crystal & system & method & remark & energy of the initial state relative to the neutral passivated site alone and H2O in the gas [eV] & energy of the transition state relative to the neutral passivated site alone and H2O in the gas [eV] & energy of the final state relative to the neutral passivated site alone and H2O in the gas [eV] \\
\hline
Si DB with three C nearest neighbours near the interface of SiO$_{2}$/4H-SiC, polar faces & 0.8 Å into the 4H-SiC from interface 1, the Si face, (0001), of 4H-SiC against SiO2, total charge 0, reaction: Si-H + H2O → Si-OH + H2 & r2SCAN+rVV10 & one path at one site in one model; not checked against measurements & -0.64 & 1.26 & -0.72 \\